Calculated properties

Calculations on an As dangling bond (backed by one As, one Ga and one In) with added OH near the interface of Al2O3 on As-terminated In0.5Ga0.5As(001) (1.3 Å into In0.5Ga0.5As from its As-terminated (001) underside, which forms interface 2 with Al2O3) with hybrid DFT (HSE06) (remark: one site in one model; a lower structure may be missing; the passivant also bonds to other atoms; the passivant doesn't stay bonded at the defect; the defect moves or rebonds away from this site; its depth differs with its charge; this method missed its lab check) yield a transition level above valence band of In0.5Ga0.5As (0/-2) of 0.11 eV. With hybrid DFT (HSE06), we obtain for a Mn substitutional on Zr in O6 Pb2 Ti1 Zr1 (R3m) a distance from the Mn atom to its nearest neighbour, O (charge -2) of 2.05 Å, a displacement of the Mn atom from the lattice site (charge -2) of 0.14 Å, a distance from the Mn atom to its nearest neighbour, O (charge -3) of 2.06 Å and a displacement of the Mn atom from the lattice site (charge -3) of 0.14 Å. With G0W0@ωB97X-D3(BJ)//ωB97X-D3(BJ), we obtain for gaseous SnMeI2 (name: diiodo(methyl)tin) (remark: not checked against measurements) a binding energy of occupied level 7 (counted from the highest, with levels of like energy grouped) of 11.0 eV, a binding energy of occupied level 8 (counted from the highest, with levels of like energy grouped) of 11.1 eV, a binding energy of occupied level 9 (counted from the highest, with levels of like energy grouped) of 11.3 eV, a binding energy of occupied level 10 (counted from the highest, with levels of like energy grouped) of 11.5 eV, a binding energy of occupied level 11 (counted from the highest, with levels of like energy grouped) of 14.8 eV and a binding energy of occupied level 12 (counted from the highest, with levels of like energy grouped) of 15.0 eV. With r2SCAN+rVV10 on rescaled rev-vdW-DF2 geometries, we obtain for substitutional Nb at a site 2.4 Å below the Al(111) surface (remark: the same calculation in rev-vdW-DF2 missed its lab check on pure metals) a substitution energy (Nb taken from solid Nb, Al returned to solid Al) of -0.90 eV and a segregation energy (from the like site 4.7 Å deep, negative if this site is favored) of 0.37 eV. Calculations on one impact of a neutral 50 eV Ar atom on bare TiN(100) slab (incident at 30° from the normal, on a line that passes 0.06 Å from N at the top and 1.98 Å from Ti 0.2 Å below the top, slab at 0 K, depths below the host's highest atom, negative above it) with r2SCAN molecular dynamics (remark: one trajectory, not a mean) yield a kinetic energy of the slab (at 26.3 fs) of 7.01 eV, a kinetic energy of the slab (at 27.5 fs) of 9.50 eV, a kinetic energy of the slab (at 62.8 fs) of 17.16 eV, a kinetic energy of the slab (at 150.7 fs) of 13.32 eV, a kinetic energy of the slab (at 193.5 fs) of 12.77 eV and a kinetic energy of the slab (at 219.7 fs) of 9.99 eV. Calculations on Al on Ga's site near the interface of amorphous Al2O3 on β-Ga2O3(-201) (depth 0.5 Å in β-Ga2O3 (from interface 1)) with DFT (r2SCAN) (remark: one site in one model; shallow levels aren't counted) yield a stable charge across the gap of β-Ga2O3 of 0.00 e. Calculations on a Rh substitutional on As in As2 Se3 (C2/m) (4i Wyckoff site, 6 Se neighbours, mean distance 2.68 Å, most favourable growth conditions, Δμ_Rh = -1.76 eV and Δμ_As = -0.31 eV relative to the elemental phases) with r2SCAN+rVV10 with HSE06 band edges (remark: the defect may not keep this charge in a larger cell; not checked against measurements) yield a formation energy with Fermi level at valence band top (charge +3) of 0.79 eV. With transition-state theory on r2SCAN+rVV10, we obtain for the reaction O-H* + Si3H8 → O-SiH2(SiH3)* + SiH4 (first ligand exchange) on hydroxylated α-Al2O3(0001), with 15.3 bridging OH per nm² (1.37 nm² cell) (remark: this method missed its lab check on barriers) a log10 of the rate constant of crossing the barrier in s⁻¹ (from the adsorbed state, 300 °C) of -0.9 and a log10 of the rate constant of crossing the barrier in s⁻¹ (from the adsorbed state, 400 °C) of 1.0.